Calculated properties

Crystal  Method  Remark  Result
body-centered cubic Na(110)/A15 W(110)  r2SCAN+rVV10  -  work of separation 1.55 J m-2; closest atomic contact across the interface 3.06 Å; CPD -1.76 eV
P63/mmc Zr(0001) on Fm-3m HoTe(100), fit 2  r2SCAN+rVV10  -  work of separation 1.88 J m-2; closest atomic contact across the interface 2.90 Å; CPD 1.03 eV
tetragonal Cr5B3(101)/cubic ScPt(110)  r2SCAN+rVV10  -  work of separation 3.70 J m-2; closest atomic contact across the interface 2.14 Å; CPD 1.23 eV
CrSBr (2L)  r2SCAN+rVV10  -  work of separation 0.236 J m-2; tangential stiffness 22.9 GPa/nm; interlayer distance between facing atomic planes 2.41 Å
cubic TiC(100)/rhombohedral CaCN2(01-12)  r2SCAN+rVV10  this method failed a lab check: work of separation  work of separation 0.725 J m-2
hexagonal Ti2AlC(0001)/hexagonal C(0001)  r2SCAN+rVV10  -  work of separation 2.36 J m-2; closest atomic contact across the interface 2.20 Å; CPD 0.513 eV
monoclinic NiWO4(120)/orthorhombic GeAsSe(001)  r2SCAN+rVV10  -  work of separation 0.378 J m-2; closest atomic contact across the interface 2.68 Å; interfacial dipole shift 0.913 eV
half-Heusler ThNiSn(110)/hexagonal CdS(11-20)  r2SCAN+rVV10  -  work of separation 1.60 J m-2; closest atomic contact across the interface 2.29 Å; interfacial dipole shift -1.02 eV
orthorhombic Ru4Si3(001)/hexagonal WC(10-11), fit 4  r2SCAN+rVV10  -  work of separation 4.49 J m-2; closest atomic contact across the interface 1.96 Å; CPD 0.359 eV
hexagonal GaN(10-10)/orthorhombic AlInN2(110) [wurtzite (10-10)], fit 2  r2SCAN+rVV10  -  work of separation 3.77 J m-2; closest atomic contact across the interface 1.92 Å; interfacial dipole shift 0.453 eV
orthorhombic CaZrO3(001)/orthorhombic Sr2Ta2O7(010)  r2SCAN+rVV10  -  work of separation 1.10 J m-2; closest atomic contact across the interface 2.36 Å; interfacial dipole shift 0.173 eV
P-Ti3AlC(110)/β-DyH2(110)  r2SCAN+rVV10  -  work of separation 2.37 J m-2; closest atomic contact across the interface 1.92 Å; CPD 1.50 eV
orthorhombic AuSn4(010)/cubic RuTe2(100)  r2SCAN+rVV10  this method failed a lab check: work of separation  work of separation 0.917 J m-2
Cmcm CaAg(001) on Pm-3m HfIr3(100), fit 3  r2SCAN+rVV10  -  work of separation 3.28 J m-2; closest atomic contact across the interface 2.73 Å; CPD -2.02 eV
P4/nmm WO3(001) on Fd-3m Y2Ti2O7(100)  r2SCAN+rVV10  -  work of separation 0.899 J m-2; closest atomic contact across the interface 2.02 Å; interfacial dipole shift 0.773 eV
rhombohedral Bi2Se3(0001)/NaCl-type LiI(100), fit 2  r2SCAN+rVV10  -  work of separation 0.197 J m-2; closest atomic contact across the interface 3.63 Å; interfacial dipole shift 0.129 eV
L12 VRh3(111)/trigonal SrGeTeO6(11-20)  r2SCAN+rVV10  this method failed a lab check: work of separation  work of separation 2.72 J m-2
rutile-type IrO2(101)/α-B6O(10-11)  r2SCAN+rVV10  this method failed a lab check: work of separation  work of separation 4.11 J m-2
cubic ZnTe(110)/cubic LaAlO3(110)  r2SCAN+rVV10  -  work of separation 0.467 J m-2; closest atomic contact across the interface 1.95 Å; interfacial dipole shift 0.523 eV
tetragonal TaRu(111)/orthorhombic MoP2(111)  r2SCAN+rVV10  -  work of separation 4.09 J m-2; closest atomic contact across the interface 2.29 Å; CPD -0.274 eV
face-centered cubic Pt(100)/TiO2(112) [I41/amd]  r2SCAN+rVV10  this method failed a lab check: work of separation  work of separation 1.09 J m-2
orthorhombic NiSi(011)/orthorhombic NiGe(011)  r2SCAN+rVV10  -  work of separation 3.36 J m-2; closest atomic contact across the interface 2.32 Å; CPD 0.0441 eV
P63/mmc Tc(0001) on P63/mmc Os(0001)  r2SCAN+rVV10  -  work of separation 6.53 J m-2; closest atomic contact across the interface 2.70 Å; CPD -0.700 eV
trigonal HfTe2(0001)/cubic NiAl(111)  r2SCAN+rVV10  -  work of separation 1.34 J m-2; closest atomic contact across the interface 2.48 Å; CPD 0.503 eV
M-fergusonite PrNbO4(110)/orthorhombic ZnSiN2(100)  r2SCAN+rVV10  -  work of separation 1.61 J m-2; closest atomic contact across the interface 1.68 Å; interfacial dipole shift -1.68 eV
3C-Ag(100)/cubic SrF2(111), fit 2  r2SCAN+rVV10  this method failed a lab check: work of separation  work of separation 0.430 J m-2
P63/mmc InGaO3(0001) on P42/mnm TiO2(110)  r2SCAN+rVV10  -  work of separation 0.513 J m-2; closest atomic contact across the interface 1.88 Å; interfacial dipole shift -0.267 eV
full-Heusler Co2FeAl(110)/trigonal Si3N4(10-10)  r2SCAN+rVV10  this method failed a lab check: work of separation  work of separation 2.50 J m-2
Zr(0001)/anti-rutile-type Ti2N(101) interface  r2SCAN+rVV10  -  work of separation 3.86 J m-2; work of adhesion (limited to the metal's work of cohesion) 3.86 J m-2; Young's contact angle 11.6 deg; equilibrium interfacial distance d0 1.67 Å
rhombohedral ZnGeO3(0001)/rhombohedral Sb2Te2Se(0001)  r2SCAN+rVV10  -  work of separation 0.476 J m-2; closest atomic contact across the interface 2.88 Å; interfacial dipole shift 0.713 eV
tetragonal SnO2(101)/hexagonal AgCoO2(0001)  r2SCAN+rVV10  -  work of separation 1.90 J m-2; closest atomic contact across the interface 2.18 Å; interfacial dipole shift 1.84 eV
Cmc21 BaZnF4(010) on Im-3 IrP3(110)  r2SCAN+rVV10  -  work of separation 0.741 J m-2; closest atomic contact across the interface 2.21 Å; interfacial dipole shift -1.00 eV